First-principles data

tetragonal As4 Be2 Ge1 Sn1 [I-4], Al_{Be}, Wyckoff 2c, x = 0, y = 0.5, z = 0.25
functional: r2SCAN with HSE06 band edges
(0/1+) CTL above the VBM: 1.28 eV
(0/1+) CTL below the CBM: 0.03 eV